ordered Na0.25Rb0.75H [Pmmm], -1% uniaxial deformation along [010]
functional: LDA
hole mass (harmonic mean over directions): 0.634 m_e

SnWTe8 [P422], on the lattice of TiWTe8
functional: GGA-PBEsol
density of states within about 0.2 eV of the Fermi level: 0.729 states/eV per atom

TaNbSe5 [Pmn21]
functional: GGA-PBE
volume: 36.6 Å³ per atom

Ge2N2O [Cmc21], -0.8% biaxial strain in the (001) plane
functional: GGA-PBEsol
energy relative to the unstrained cell: 1.265 meV/atom
mean in-plane stress, positive in tension: -1.571 GPa

ordered In0.5Ga0.25Al0.25P [Cm], (001) in-plane biaxial strain of -3%
functional: GW (G0W0@PBE)
calculated band gap: 1.84 eV
experiment: unstrained In0.5Ga0.25Al0.25P (alloy, F-43m): band gap 2.25 eV (disordered alloy, at direct-indirect crossover composition)

HfSnTe4 [I-4], (001) in-plane biaxial strain of +2.4%
functional: GGA-PBEsol
calculated band gap: 0.28 eV

YSc2AlN4 [Cm], +0.75% biaxial strain in the (100) plane
functional: r²SCAN
volume: 11.8 Å³ per atom

BaSrMn2O6 [P-6m2], +2.4% uniaxial strain along [1-100], other dimensions held
functional: GGA-PBE
remark: not the ground state; doubtful: the gap is so narrow that the bands may be inverted
hole mass (harmonic mean over directions): 3.131 m_e